Calculated properties

According to DFT (r2SCAN), an O atom (bonded to 2 In and 1 Ga; to 2 In and 2 Ga without the defect; 2.88 Å from the defect) at interstitial H (charge -1; as a hydroxyl; nearest metals Ga at 2.4 Å, Ga at 2.5 Å, Ga at 2.5 Å, In at 2.9 Å and Ga at 3.2 Å) in In-Ga-O in the amorphous phase (In:Ga at. ratio 1:2) (remark: not checked against measurements; a learned potential made the glass; metals trap two of the electrons, and in HSE06 such forms are almost never as stable as charge +1; without the cell's charged background, about 0.2 eV higher per unit of positive charge; with the core hole its sign may differ) has an initial-state chemical shift of the O 1s binding energy from its mean in the defect-free film of -0.46 eV and an initial-state O 1s core-level shift (CLS) from the same atom's binding energy in the pristine structure of -0.41 eV.
According to DFT (r2SCAN), an Ge atom inserted into amorphous Si4O5N2 (charge state q = +2, lowest-energy site per supercell, averaged over supercells) (remark: a learned potential made the glass) has a QB(Ge) of 1.23 e and a N↑ − N↓ of 0.0 μB.
At the DD-RSH-CAM level, an interstitial W atom (W_{i}) in ordered In0.5Al0.5P (space group P-4m2) (remark: a lower state may be missing; this method missed its lab check) shows a lower limit of the stable charge states of 0.00 e.
According to r²SCAN with semicore states, an O atom (bonded to 2 In, 1 Ga and 1 Zn at 1.92 to 2.27 Å) in amorphous mixed oxide of indium, gallium and zinc in the atomic proportions 1:2:1 (quenched sample no. 5, free of defects) (remark: such values missed their lab check; a learned potential made the glass) has a ¹⁷O QCC (C_Q) of -2.68 MHz.
At the r²SCAN ΔSCF on r²SCAN+rVV10 geometries level, an O atom (in C2H6O2Sb; bonded to C and Sb; accepting an H bond from O) of the adsorbed product of the step O-Sb(OEt)2* + H2O → O-Sb(OH)(OEt)* + EtOH (earlier: Sb(OEt)3 binds at O-H and loses OEt as EtOH) on α-cristobalite SiO2(101) with 4.9 Q³ silanols/nm² (coverage 0.61 × 10¹⁴ cm⁻²) (remark: its lab check passed, but had no case like this; the product may have lower forms) shows a ΔBE_initial(O 1s) vs. substrate peak of 0.32 eV.
According to DFT (r2SCAN), the P21/c monoclinic phase of Hf0.75Zr0.25O2 with Ga dopants at 12.5% of cation sites and charge-neutralizing O vacancies at 3.12% of sites (fully relaxed Hf21Zr7Ga4O62 supercell, one special quasi-random structure) (remark: not checked against measurements) has a total energy relative to the ferroelectric orthorhombic phase (Pca21) of -32.3 meV per formula unit.
At the hybrid DFT (HSE06) level, a Si DB with 3 O back-bonds near a nitrided SiO2/Si0.75Ge0.25(110) interface (Si0.75Ge0.25 strained to Si) (6.1 Å into the amorphous SiO2 from interface 1, total charge 0, reaction: Si• + HF → Si-F + H) (remark: one path at one site in one model; the released atom ends up bonded, not free; not checked against measurements) shows a reverse barrier of 2.62 eV.
At the r²SCAN+rVV10//rev-vdW-DF2 level, CHCCHCCF2 on the θ-CuAl2(101) surface terminated by Al and Cu (remark: the same calculation in rev-vdW-DF2 missed its lab check) shows an adsorption energy, with more negative values meaning stronger binding of -3.39 eV and a formation energy referenced to gas-phase CH4, HF and H2 of 8.91 eV.
At the PBEsol on HSE06 geometries level, a substitutional vanadium dopant in diamond (C) (charge 0, spin 1/2, about D2d symmetry, nucleus: C with 4 C at 1.51 to 1.56 Å, 2.56 Å from the atom with the most spin, mean of 4 alike) (remark: not a gapped ground state in this method) shows an A_iso(¹³C) of 6.93 MHz, a dipolar ¹³C hyperfine coupling constant T (A∥ = a_iso + 2T) of 1.08 MHz and a net spin within the atom's Voronoi cell of 0.004 electrons.
According to RPBE on rescaled r²SCAN geometries, F trapped at a vacancy of B in HfB2 (space group P6/mmm) (F next to 3 Hf and 4 B, including the vacancy's formation, F taken from F2 gas, removed B referred to the pure element) (remark: not checked against measurements) has an E_sol (no ZPE) of 3.21 eV and a ZPE-corrected solution energy (ZPE from r2SCAN) of 3.27 eV.
According to hybrid DFT (HSE06), an O vacancy near the interface of amorphous Al2O3 on β-Ga2O3(-201) (6.0 Å into the β-Ga2O3 from interface 1, at a site bonded to 4 Ga, Fermi level at the VBM of β-Ga2O3, against O2 molecules) (remark: one site in one model; not checked against measurements) has a defect formation energy E_f for q = +2 of -1.48 eV, a defect formation energy E_f for q = +1 of 2.12 eV and a defect formation energy E_f for q = 0 of 4.96 eV.
According to CCSD(T)//ωB97X-D3(BJ), the gas-phase dissociative ionization e⁻ + SnCl2(SMe2) → SnCl(SMe2) + Cl⁺ + 2 e⁻ (remark: not checked against measurements) has a thermochemical threshold Eth(0 K) of 16.92 eV.
According to HISS, interstitial Se (Se_{i}) in zinc-blende ZnSe (total magnetization (μB): 1 for q = +1, 0 for q = 0) has a total mass-weighted distortion ΔQ (+1/0) of 3.43 amu^½ Å and a largest single-atom relaxation between charge states +1 and 0 of 0.19 Å.
At the RPBE level, a single cobalt adatom at the B-type step edge, with its triangular microfacet, on nickel (111) (remark: the same calculation in r2SCAN+rVV10 missed its lab check on barriers; the adatom is metastable, as it's lower once it enters or rearranges the surface) shows an energy barrier for adatom hops across the upper terrace of 0.103 eV, an energy barrier for hops parallel to the step, at its lower edge of 0.326 eV, an Ea for step descent by hopping (initial state at the upper step edge) of 0.626 eV, an Ehrlich–Schwoebel barrier for hopping (step-descent saddle energy minus terrace saddle energy) of 0.524 eV, an interlayer diffusion barrier by the exchange (push-out) mechanism, from the upper step edge of 0.171 eV and an Ehrlich-Schwoebel (ES) barrier, exchange mechanism, as descent saddle minus terrace saddle of 0.068 eV.
According to ωB97X-D3(BJ), the complex of Zn(C2H5)2 with atomic oxygen that precedes the gas-phase abstraction yielding Zn(CH3CH)(C2H5) and OH (2S+1 = 3) has a C–H distance (bond broken in the reaction) of 1.10 Å, a C-H Mayer bond order (bond broken by the reaction) of 0.95, a distance between the O and H atoms that become bonded in the reaction of 3.43 Å and a Mayer bond order of the O–H bond formed in the reaction of 0.00.
According to hybrid DFT (HSE06), an interstitial W atom (W_{i}) in 3R-MoS2 (space group R3m) (remark: a lower state may be missing; spin-orbit coupling matters here, and is left out; less sure for a partly filled d or f shell; this method missed its lab check) has a donor ionization energy (1+/0) of 0.30 eV.
At the r²SCAN with HSE06 band edges level, an In dopant on a Ga site (In_{Ga}) in ordered Ga0.25Al0.75P (space group P-43m) (ordered alloy, chemical potentials referenced to the elemental phases) (remark: not checked against measurements) shows an energy of defect formation with the Fermi level at the gap centre of 0.39 eV and a most stable charge state with the Fermi level at midgap of 0.00 e.
According to ωB97X-D3(BJ), the TS of the protolysis Ta(OH)Cl4(g) + H2O(g) → Ta(OH)2Cl3(g) + HCl(g) (via the spin-singlet route) has a Ta···Cl separation in the bond undergoing cleavage of 2.77 Å, a Mayer bond index of the breaking Ta···Cl bond of 0.41, a H···O separation in the bond undergoing cleavage of 1.45 Å, a Mayer bond index of the breaking H···O bond of 0.22, a forming Ta–O bond length of 2.02 Å and a Mayer bond order of the developing tantalum–oxygen bond of 0.85.
At the DFT (r2SCAN) level, a Ga atom (bonded to 4 O; 2.84 Å from the defect) at an O vacancy holding one H (charge +1; as H on metal; the missing O was bonded to 2 Ga and 1 Zn; nearest metals Ga at 1.8 Å, Zn at 2.0 Å, Ga at 2.8 Å, Zn at 3.3 Å and Ga at 3.5 Å) in amorphous mixed oxide of indium, gallium and zinc in the atomic proportions 1:3:2 (remark: not checked against measurements; a learned potential made the glass; includes a lasting rearrangement of the glass; without the cell's charged background, about 0.2 eV higher per unit of positive charge; with the core hole its sign may differ) shows an initial-state chemical shift of the Ga 1s binding energy from its mean in the defect-free film of 0.05 eV and an initial-state Ga 1s core-level shift (CLS) from the same atom's binding energy in the pristine structure of 0.11 eV.
According to DD-r²SCAN, a Hg dopant on a Ti site (Hg_{Ti}) in tetragonal SrTiO3 (space group I4/mcm) (total spin moment of 1 μB in the +1 charge state and 0 μB in the 0 charge state, with a metastable structure in the +1 charge state) (remark: one charge is never the lowest (negative U); depends on the cell's size; may include a distortion of the host itself; from an extrapolated curve; such barriers missed their lab check, and real ones can be far lower) has a height of the crossing point above the initial-state minimum in the configuration coordinate diagram, hole capture at q = 0 of 0.03 eV.
According to RPBE on rescaled r²SCAN geometries, C trapped at a vacancy of Ta in Ta5N6 (space group P63/mcm) (the lowest of the inequivalent Ta sites, C next to 1 N, host N/Ta displaced off the lattice sites) (remark: not checked against measurements; the real crystal is probably full of vacancies, unlike this ideal one; a site further from the vacancy may bind it more) has an interstitial C–vacancy binding energy without zero-point correction (positive = attractive) of -0.25 eV and a trapping energy of interstitial carbon at the vacancy (positive if trapping is favourable, including r2SCAN zero-point energy) of -0.25 eV.
According to HSE06-D3(BJ) on r²SCAN+rVV10 geometries, a bilayer of GaSe-type GaInTe2 (Te-In-Ga-Te from the bottom) on GaSe-type GaInTe2 (Te-Ga-In-Te from the bottom) in AbbA CbbC stacking (sites lettered from the bottom, anions in capitals) (remark: not checked against measurements; sensitive to the layer spacing, which this method didn't relax) has a total energy relative to AbbA BaaB stacking of -4.49 meV per unit cell.
According to DFT (r2SCAN), an O atom (bonded to 3 In and 1 Ga; 3.65 Å from the defect) at interstitial H (charge +1; as a hydroxyl; nearest metals In at 2.5 Å, In at 2.7 Å, In at 2.7 Å, In at 2.8 Å and In at 2.9 Å) in In-Ga-O in the amorphous phase (In:Ga at. ratio 2:1) (remark: not checked against measurements; a learned potential made the glass; without the cell's charged background, about 0.2 eV higher per unit of positive charge; with the core hole its sign may differ) has an initial-state chemical shift of the O 1s binding energy from its mean in the defect-free film of 0.21 eV and an initial-state O 1s core-level shift (CLS) from the same atom's binding energy in the pristine structure of 0.19 eV.
According to rev-vdW-DF2, the reaction CHNH* → CH* + NH* on Si-terminated HfSi(210) (axes b < c < a) (remark: this method missed its lab check) has an activation barrier relative to the adsorbed reactant of 1.01 eV.